First-principles data

monoclinic Ca₂AgCu₂ (C2/c, monoclinic), (010) face, film thickness 11.1 Å | PET-MAD-S 1.6 (machine-learned potential) | E_surf: 0.86 J/m²
rhombohedral Ru₂RhCoAl₄ (R3m, rhombohedral), (112̄0) face, film thickness 4.2 Å | SevenNet-0 (machine-learned potential) | E_surf: 2.08 J/m²
Cs2OsO2Cl4 (I4/mmm), (100) surface, 14.4 Å film | hybrid DFT (HSE06) | E_surf: 0.09 J/m²
tetragonal Zr₂Sn (I4/mcm, tetragonal), (101) face, film thickness 6.6 Å | DFT (PBEsol) | E_surf: 1.67 J/m²
Sc2FeIn (P4/mmm), (110) surface, 6.7 Å film | DFT-LDA (remark: doubtful: it includes the strain energy of another functional's geometry) | E_surf: 1.92 J/m²
tetragonal YAgSe₂ (P4̄2₁m, tetragonal), (100) face, film thickness 9.9 Å | MACE-MPA-0 (machine-learned potential) | E_surf: 0.46 J/m²
monoclinic Ba₂Sn₃O₈ (C2/m, monoclinic), (110) face, film thickness 17.1 Å | rigid-ion Morse (force field) | E_surf: 1.11 J/m²
orthorhombic CaY₂Se₄ (Imma, orthorhombic), (110) face, film thickness 11.6 Å | DFT (r2SCAN) | E_surf: 0.44 J/m²
tetragonal Sr₂ZrTiO₆ (I4/m, tetragonal), (100) face, film thickness 5.6 Å | DFT (r2SCAN) | E_surf: 1.09 J/m²
tetragonal MnNiN₂ (I4̄2d, tetragonal), (110) face, film thickness 9.0 Å | DFT (PBEsol) | E_surf: 1.48 J/m²
cubic HfAgCuIn (F4̄3m, cubic), (110) face, film thickness 11.5 Å | r²SCAN+SOC (remark: doubtful: it includes the strain energy of another functional's geometry) | E_surf: 1.32 J/m²
TaCu (P4/nmm), (101) surface, 10.4 Å film | DFT (PBEsol) | E_surf: 2.54 J/m²